Computed values

single adatom of Cu on Mo(110) with one quarter of its top-layer sites taken by Bi | r2SCAN+rVV10 (remark: the added element's arrangement is assumed) | shortest distance to an Mo atom at the most stable adsorption site 2.57 angstrom | vertical adatom height in the most favourable adsorption site, referenced to the clean surface's outermost atom 0.93 angstrom | Bader partial charge at the energetically preferred site -0.27 e | adatom local spin magnetic moment, magnitude, by Hirshfeld analysis at the energetically most favourable site 0.00 μ_B